AlI3 adsorbed on Al-terminated θ-CuAl2(001) precovered with 2.2 Me-amd per nm², 1.83 nm² cell, Me-amd: N,N'-dimethylacetamidinate by rev-vdW-DF2 (remark: the layer rearranges into a higher form than its reference, and a lower one may exist; the layer has a lower arrangement that the search missed) → net Bader charge on the adsorbate -1.14 e, work function change on adsorption 1.12 eV, highest harmonic wavenumber of the adsorbate 298 cm-1